Computed values

r2SCAN on HSE06 geometries predicts that a nearest-neighbor Mg$_{Hf}$–W$_{Hf}$ pair in m-HfO$_{2}$ (charge -1, spin 1/2, about C1 symmetry, nucleus: W with 7 O at 1.86 to 2.22 Å, part of the defect and with the most spin) (remark: transition-metal guests' couplings missed their lab check; the orbital term is left out, and may be large; the isotropic part lacks core polarization; in a test radical the isotropic part was over 25% off the all-electron value) has a dipolar hyperfine constant T(¹⁸³W) (A∥ = A$_{iso}$ + 2T) of -29.3 MHz.